Computed values

Sc2InN3 (scandium indium nitride) (space group Cmcm, No. 63), (001) surface, 9.1 Å thin film by DFT (PBEsol) => surface formation energy 1.12 J/m^2
BeCd4Se5 (beryllium cadmium selenide) (space group I-4, No. 82) by DFT (r2SCAN) => lattice parameter a 9.342 Å, c-axis lattice parameter 17.86 Å